Calculated properties

DFT-r2SCAN run on Al2SeS, two-dimensional structure, lattice fixed to that of Ga2SeS finished: IP = 6.17 eV
SCAN run on SnGeS3, two-dimensional structure, under an in-plane biaxial strain of +3% finished: IP = 6.13 eV
N12-SX run on hafnium zirconium titanium selenide (HfZrTi2Se8), two-dimensional structure, uniaxial strain of -0.5% in the sheet plane, transverse to the shortest primitive vector finished: IP = 5.59 eV
DFT-HSE06 run on Ge2Bi2Se5, sheet, +1% biaxial strain in its plane finished: IP = 5.94 eV
DFT (LDA) run on BiSb3SeTe5, two-dimensional structure, +4% in-plane uniaxial strain perpendicular to the shortest lattice vector, other dimensions fixed (remark: doubtful) finished: IP = 5.37 eV
HSE06@PBE run on AgSb2BiSe6, two-dimensional structure (remark: doubtful) finished: IP = 5.81 eV
DFT-HSE06 run on bismuth telluride chloride (BiTeCl), two-dimensional structure (remark: doubtful) finished: IP = 6.39 eV
DFT-r2SCAN run on cadmium(II) iodide (CdI2), two-dimensional structure finished: IP = 6.70 eV